{"compound": "Cu₂GeTe₂Se", "space_group": "#44", "system": "(010)-oriented surface, sites: 1", "method": "RPA, on RPBE's structures", "remark": "relaxed again to a volume 9% larger than its try's", "E_ads(O) from the RPA [eV]": 1.59}
{"compound": "BaCr₂As₂", "space_group": "#139", "method": "r2SCAN meta-GGA", "G [GPa]": 30, "elastic modulus [GPa]": 76}
{"compound": "Nb₁₂InSn₃", "space_group": "#47", "system": "(110)-oriented surface", "method": "DFT (PBEsol)", "surface energy [J/m^2]": 2.23}
{"compound": "Nb₃Cr₃C", "space_group": "#227", "method": "DFT (PBEsol)", "ρ_calc [g cm⁻³]": 7.97, "energy relative to the most stable decomposition products [meV atom⁻¹]": 32, "DOS at the Fermi level [per eV per atom]": 0.30}
{"compound": "Nb₃C", "space_group": "#59", "system": "(100)-oriented surface", "method": "r2SCAN meta-GGA", "O adsorption energy (r2SCAN) [eV]": -3.272}
{"compound": "Sc₆SbSe₅", "space_group": "#12", "method": "r2SCAN meta-GGA", "ΔE_f [eV/atom]": -1.68}
{"compound": "SrNi₇Ge₁₂O₃₂", "space_group": "#8", "method": "r2SCAN+U", "B_0 [GPa]": 153}
{"compound": "Ti₂MoGe₆", "space_group": "#21", "system": "(130)-oriented surface", "method": "r2SCAN meta-GGA", "E_vac − E_F [eV]": 4.14}
{"compound": "Hf₈C₂O", "space_group": "#12", "method": "r2SCAN meta-GGA", "net spin moment [μB/atom]": 0.00}
{"compound": "GdCrTeO₆", "space_group": "#163", "method": "r2SCAN+U", "calculated electronic band gap [eV]": 3.22}
{"compound": "BaGd₂ZnO₅", "space_group": "#62", "system": "(011)-oriented surface", "method": "the study of adsorption in HSE06+D4 (starting from r2SCAN's structures)", "adsorption energy E_ads of OH calculated using HSE06 with the D4 dispersion correction [eV]": 0.47}
{"compound": "Co2Te3O8", "space_group": "C2/c", "system": "(110) surface", "method": "r2SCAN+rVV10", "surface energy [J/m^2]": 0.57}
{"compound": "Ag₇Cd₆", "space_group": "#166", "method": "r2SCAN+rVV10", "G [GPa]": 14, "elastic modulus [GPa]": 39}
{"compound": "Bi₆O₈Se", "space_group": "#148", "method": "HSE06 hybrid DFT", "net spin moment [μB/atom]": 0.00}
{"compound": "Sr₇W₄O₁₉", "space_group": "#12", "system": "titanium-on-tungsten substitution", "method": "r2SCAN, against HSE06's band edges", "donor ionization energy [eV]": 2.85, "acceptor ionization energy ΔE_A from the valence band edge [eV]": 1.35, "deepest defect level measured from the nearest band edge [eV]": 1.35}
{"compound": "KFeH₄P₄O₁₄", "space_group": "#2", "method": "HSE06 hybrid DFT", "calculated E_g (direct) [eV]": 4.42}
{"compound": "La3PbSn6", "space_group": "Cmmm", "system": "interstitial Cl", "method": "r2SCAN meta-GGA", "difference in total cell magnetic moment (with minus without one interstitial Cl atom) [μB]": 0.00}
{"compound": "As₂TeSe₆", "space_group": "#12", "method": "vdW-DF3-opt2", "volume per atom [Å³ per atom]": 24.0}
{"compound": "EuTiAs2", "space_group": "R-3m", "method": "r2SCAN meta-GGA", "ΔE_f [eV/atom]": -1.24}
{"compound": "Dy₂Cu₂Sn", "space_group": "#127", "system": "(201)-oriented surface", "method": "r2SCAN meta-GGA", "remark": "on (201), with the saddle 0.68 eV below the gas", "energy barrier for dissociating gaseous H₂O on the surface (r²SCAN) [eV]": 0.00}
{"compound": "NbNiSi", "space_group": "#62", "method": "r2SCAN meta-GGA", "ΔE_f [eV/atom]": -0.76}
{"compound": "Sc₃InS₆", "space_group": "#15", "system": "(010)-oriented surface", "method": "r2SCAN meta-GGA", "ionisation energy [eV]": 6.18}
{"compound": "CePt₃Al₂", "space_group": "#191", "method": "r2SCAN meta-GGA", "ρ_calc [g cm⁻³]": 12.04, "energy relative to the most stable decomposition products [meV atom⁻¹]": 30, "cohesive energy [eV/atom]": 5.84, "DOS at the Fermi level [per eV per atom]": 0.57}
{"compound": "Ruddlesden-Popper Sr₂HfO₄", "space_group": "#139", "method": "r2SCAN+rVV10", "ΔE_f [eV/atom]": -3.49}
{"compound": "BiScSe", "space_group": "#129", "system": "neutral selenium vacancy", "method": "r2SCAN meta-GGA", "change in total supercell magnetisation on introducing a vacancy [μB]": 0.00}
{"compound": "perovskite NaWO₃", "system": "neutral oxygen vacancy, oxygen-rich environment", "method": "r2SCAN meta-GGA", "defect formation enthalpy ΔH_f [eV]": 6.34}
{"compound": "PdPb₂", "space_group": "#140", "system": "(100)-oriented surface", "method": "r2SCAN meta-GGA", "E_vac − E_F [eV]": 3.88}
{"compound": "chalcopyrite BeSnAs2", "space_group": "I-42d", "method": "HSE06 hybrid DFT", "calculated E_g (direct) [eV]": 1.46}
{"compound": "Zn₃Mn₉O₁₆", "space_group": "#115", "method": "r2SCAN+U", "G [GPa]": 60, "elastic modulus [GPa]": 158}
{"compound": "CrRh5", "space_group": "Cmmm", "method": "r2SCAN meta-GGA", "ΔE_f [eV/atom]": -0.10}
{"compound": "CuN3", "space_group": "I41/amd", "system": "(110) surface", "method": "r2SCAN+rVV10", "surface energy [J/m^2]": 0.21}
{"compound": "Ti6Ga2O", "space_group": "C2/m", "system": "no spin", "method": "r2SCAN meta-GGA", "ρ_calc [g cm⁻³]": 5.57, "cohesive energy [eV/atom]": 5.04, "DOS at the Fermi level [per eV per atom]": 0.705}